Simulation summary

Task: estimate the r2SCAN result for L10 NiPt (P4/mmm, #123).
Answer: magnitude of the Ni spin magnetic moment with spin-orbit coupling 0.93 Bohr magnetons, magnitude of the Pt spin magnetic moment with spin-orbit coupling 0.38 Bohr magnetons and spin contribution to the total magnetic moment with SOC 1.23 μB per formula unit

Q: What does r2SCAN give for triclinic Pd7PtAu4 (P-1, #2)?
A: The magnitude of the Pd spin magnetic moment with spin-orbit coupling is 0.00 Bohr magnetons, the magnitude of the Pt spin magnetic moment with spin-orbit coupling is 0.00 Bohr magnetons and the spin contribution to the total magnetic moment with SOC is 0.00 μB per formula unit.

Task: estimate the r2SCAN+U result for monoclinic BiCrAsO6 (C2, #5).
Answer: magnitude of the Cr spin magnetic moment with spin-orbit coupling 1.69 Bohr magnetons

Task: estimate the r2SCAN result for tetragonal Ba3Fe2O5Te (P4/mmm, #123).
Answer: magnitude of the Fe spin magnetic moment with spin-orbit coupling 3.58 Bohr magnetons

Q: What does r2SCAN+rVV10 give for monoclinic Rb3Cu2PuCl9 (C2/m, #12)?
A: The magnitude of the Cu spin magnetic moment with spin-orbit coupling is 0.26 Bohr magnetons, the magnitude of the Pu spin magnetic moment with spin-orbit coupling is 4.27 Bohr magnetons and the spin contribution to the total magnetic moment with SOC is 3.87 μB per formula unit.

Q: What does r2SCAN give for hexagonal Nb2Cr3Ir (P63/mmc, #194)?
A: The magnitude of the Cr spin magnetic moment with spin-orbit coupling is 1.66 Bohr magnetons.

Q: What does r2SCAN give for tetragonal Cs2RaAm2O7 (I4/mmm, #139)?
A: The magnitude of the Am spin magnetic moment with spin-orbit coupling is 3.60 Bohr magnetons.

Q: What does r2SCAN+rVV10 give for monoclinic Tl2U2TiSe6 (C2/m, #12)?
A: The magnitude of the U spin magnetic moment with spin-orbit coupling is 2.14 Bohr magnetons, the magnitude of the Ti spin magnetic moment with spin-orbit coupling is 0.95 Bohr magnetons and the spin contribution to the total magnetic moment with SOC is 5.77 μB per formula unit.